Computed values

compound; system; functional; remark; result
amorphous SiO2 with 4.1 OH per nm²; "reaction [C2H3O2]* + HfCp(NMe2)3 → NMe2* + [C2H3O2]Hf(C5H5)(NMe2)2 (HfCp(NMe2)3 = (cyclopentadienyl)tris(dimethylamido)hafnium) at a full inhibitor layer of acetic acid (bound by AcOH + OH* → C2H3O2* + H2O; 3.4 per nm²), less one molecule per cell,, 1.45 nm² cell, gas at 10 Pa"; transition-state theory on HSE06-D3(BJ)//r2SCAN+rVV10; "not checked against measurements; an unconfirmed saddle; one patch of a glass that a learned potential made; the separated products may be too high; the slab has a lower form; with estimated vibrations"; "log10(r_net / s⁻¹) per site at 150 °C, competing reactions neglected -9.8; log10(r_net / s⁻¹) per site at 250 °C, competing reactions neglected -8.9; log10(r_net / s⁻¹) per site at 350 °C, competing reactions neglected -8.3"
amorphous HfO2 with 6.7 OH per nm²; "reaction O-H* + Hf(NEtMe)4 → O-Hf(NEtMe)3* + HNEtMe (Hf(NEtMe)4 = tetrakis(ethylmethylamido)hafnium) at a full inhibitor layer of bis(dimethylamino)dimethylsilane (bound by SiMe2(NMe2)2 + H* → SiC4H12N* + C2H7N; 1.7 per nm²), 1.19 nm² cell, gas at 10 Pa"; transition-state theory on ωB97M-V//r2SCAN+rVV10; "not checked against measurements; a surface atom is drawn up, over an unknown barrier; an unconfirmed saddle; one patch of a glass that a learned potential made; with estimated vibrations"; "log10(r_net / s⁻¹) per site at 150 °C, competing reactions neglected -13.3; log10(r_net / s⁻¹) per site at 250 °C, competing reactions neglected -11.8; log10(r_net / s⁻¹) per site at 350 °C, competing reactions neglected -10.8"
bare Ru(0001); "reaction HfCp(NMe2)3 → Hf(C5H5)(NMe2)2* + NMe2* (HfCp(NMe2)3 = (cyclopentadienyl)tris(dimethylamido)hafnium) at a full inhibitor layer of acetylacetone (enol) (bound by Hacac → C5H7O2* + ½ H2; 2.5 per nm²), 1.57 nm² cell, gas at 10 Pa"; transition-state theory on r2SCAN+rVV10; "not checked against measurements; an unconfirmed saddle; the inhibitors move aside, over an unknown barrier; with estimated vibrations"; "log10(r_net / s⁻¹) per site at 150 °C, competing reactions neglected -25.6; log10(r_net / s⁻¹) per site at 250 °C, competing reactions neglected -22.1; log10(r_net / s⁻¹) per site at 350 °C, competing reactions neglected -19.9"
amorphous Al2O3 with 7.2 OH/nm²; reaction O-H* + Hf(OiPr)4 → O-Hf(OiPr)3* + iPrOH (Hf(OiPr)4 = tetraisopropoxohafnium), in-plane cell area 2.22 nm², pressure of the gas 10 Pa; transition-state theory on optB88-vdW//r2SCAN+rVV10; "r2SCAN+rVV10 missed its lab check on sticking probabilities; a higher saddle may lie on the way; an upper limit; includes a surface proton's move; no saddle was found; one patch of a glass that a learned potential made; the slab has a lower form"; "log10(r_net / s⁻¹) per site at 150 °C, competing reactions neglected 4.1; log10(r_net / s⁻¹) per site at 250 °C, competing reactions neglected 4.1; log10(r_net / s⁻¹) per site at 350 °C, competing reactions neglected 4.0; log10(r_net / s⁻¹) per site at 450 °C, competing reactions neglected 4.0"
amorphous Si3N4, surface groups: 4.3 NH2/nm² + 4.3 NH/nm²; "reaction Ru(dmbd)(CO)3 → RuC9H10O3(NH2)* (in which the surface's Si-N bond parts, with what it took from the surface in brackets; Ru(dmbd)(CO)3 = tricarbonyl(2,3-dimethylbutadiene)ruthenium) at a full inhibitor layer of acetic acid (bound by AcOH + NH2* → C2H3O2* + NH3; 4.3 per nm²), less one molecule per cell,, in-plane cell area 1.16 nm², pressure of the gas 10 Pa"; transition-state theory on r2SCAN+rVV10; "not checked against measurements; an unconfirmed saddle; its edge-sharing tetrahedra may be unusually reactive; one patch of a glass that a learned potential made; the slab has a lower form; with estimated vibrations"; "log10(r_net / s⁻¹) per site at 150 °C, competing reactions neglected -14.6; log10(r_net / s⁻¹) per site at 250 °C, competing reactions neglected -12.4; log10(r_net / s⁻¹) per site at 350 °C, competing reactions neglected -11.4"
bare W(110) slab; "reaction Mo(cht)(CO)3 → C10H7MoO3* + H* (by C-H scission; Mo(cht)(CO)3 = tricarbonyl(cycloheptatriene)molybdenum) at a full inhibitor layer of aniline (bound by aniline → C6H6N* + ½ H2; 2.0 per nm²), less one molecule per cell,, in-plane cell area 1.48 nm², pressure of the gas 10 Pa"; transition-state theory on optB88-vdW//r2SCAN+rVV10; "not checked against measurements; with estimated vibrations"; "log10(r_net / s⁻¹) per site at 150 °C, competing reactions neglected 4.2; log10(r_net / s⁻¹) per site at 250 °C, competing reactions neglected 4.1; log10(r_net / s⁻¹) per site at 350 °C, competing reactions neglected 4.1"